Computed values

With HSE12, we obtain for a 2D sheet of monoclinic InRhF6 in C2/m, no. 12 (1 monolayer) a mean electron mass of 1.08 electron masses.

With rMS-RPBEl, we obtain for a 2D sheet of trigonal CrSeBr in P3m1, no. 156 (1 monolayer) (remark: doubtful: it includes the strain energy of another functional's geometry) an energy of formation of -0.74 eV per atom.

With N12, we obtain for monoclinic Hf2Nb3TiC6 in C2/m, no. 12 a density of states within about 0.4 eV of the Fermi level of 0.315 states/eV per atom.

Calculations on hexagonal CrMo2CN2 in P-6m2, no. 187 with r2SCAN+rVV10 yield a density of states within about 0.2 eV of the Fermi level of 0.560 states/eV per atom.